When F3 H2 P1 [Cmcm, #63] (pressurized to 1 GPa) is calculated with RS-DDH, the theoretical minimum direct band gap is 11.57 eV. When Al1 Nb1 O4 [I$\bar{4}$m2, #119] is calculated with PBEsol, the C13 is 129.7 GPa, the C33 is 221.0 GPa, the C44 is 51.39 GPa, the isotropic Poisson ratio (VRH) is 0.340, the speed of sound (longitudinal, polycrystalline) is 7.836 km s⁻¹ and the transverse wave speed c$_T$ in a polycrystalline solid is 3.862 km s⁻¹. When TiCoSi [P63mc] is calculated with HSE06, the K$_0$ is 193 GPa. When B1 Cd1 Pt2 [P$\bar{3}$m1, #164] is calculated with r2SCAN (remark: doubtful: it relaxed to a cell whose proportions differ from the given one's by over 8%), the mean atomic volume is 14.9 Å3/atom. We ran PBEsol on Al1 Mo2 [I4/mcm, #140] and found that its min. optical phonon freq. at Γ (imag. as negative) is 120.7 cm-1, its ab-plane electron-phonon resistivity at room temperature is 84.83 μΩ·cm, its c-axis ρ$_e$-ph at room temperature is 31.76 μΩ·cm, its electron-phonon coupling parameter is 0.738 and its mean free path l$_e$ of conduction electrons at room temperature is 2.245 nm. When WF3 [C2/m] (+1.6% biaxial strain in the (001) plane) is calculated with HISS, the theoretical minimum direct band gap is 1.313 eV. We ran PBEsol on Ga1 Li1 O4 Zn2 [I$\bar{4}$2m, #121] and found that its K$_0$ is 117 GPa. When Ge4 Ni2 Pt1 [R$\bar{3}$m, #166] is calculated with HSE06 (remark: without LO-TO splitting), the highest-frequency Γ mode without LO–TO splitting is 267 cm-1. We ran HSE06 on Ag1 Bi1 Cl6 K1 [C2, #5] and found that its theoretical band gap is 0.00 eV. When C1 Mo3 N3 Nb1 [P3m1, #156] is calculated with SevenNet-l3i5 (machine-learned potential) (remark: without LO-TO splitting), the highest-frequency Γ mode without LO–TO splitting is 687 cm-1. We ran mBEEF on Cr4N [Cmmm] (at 2.5 GPa) and found that its D(E) averaged from about 0.2 eV below to about 0.2 eV above E$_F$ is 1.112 states/eV per atom. We ran PBEsol on Al1 Cd1 Sb1 Se1 [R3m, #160] (biaxial ε$_∥$ = -2%, (0001) plane) and found that its mean atomic volume is 27.8 Å3/atom.